DFT results

orthorhombic GaOCl [Pca21], orbitals: Cl Ga O
functional: r2SCAN+D4
theoretical monolayer E_g,dir − E_g: 0.00 eV
single-layer E_vac − E_VBM (E_vac − E_F for a metal): 8.44 eV
vacuum-level shift from one side of a freestanding layer to the other: 0.00 eV
theoretical band gap increase from bulk to freestanding monolayer: 0.26 eV
net magnetic moment per unit area of a freestanding monolayer: 0 μB per nm²

tetragonal BeTe2 [P-421m]
functional: rev-vdW-DF2
theoretical monolayer E_g,dir − E_g: 0.12 eV
single-layer E_vac − E_VBM (E_vac − E_F for a metal): 5.78 eV
vacuum-level shift from one side of a freestanding layer to the other: 0.00 eV
theoretical band gap increase from bulk to freestanding monolayer: 0.83 eV
net magnetic moment per unit area of a freestanding monolayer: 0 μB per nm²

ZrIBr [R-3m]
functional: DFT-PBE
theoretical monolayer E_g,dir − E_g: 0.58 eV
single-layer E_vac − E_VBM (E_vac − E_F for a metal): 3.60 eV
vacuum-level shift from one side of a freestanding layer to the other: 0.42 eV
theoretical band gap increase from bulk to freestanding monolayer: 0.52 eV
net magnetic moment per unit area of a freestanding monolayer: 0 μB per nm²

monoclinic CuNbS3 [C2/m]
functional: r2SCAN+rVV10
theoretical monolayer E_g,dir − E_g: 0.01 eV
single-layer E_vac − E_VBM (E_vac − E_F for a metal): 6.08 eV
vacuum-level shift from one side of a freestanding layer to the other: 0.00 eV
theoretical band gap increase from bulk to freestanding monolayer: 0.20 eV
net magnetic moment per unit area of a freestanding monolayer: 0 μB per nm²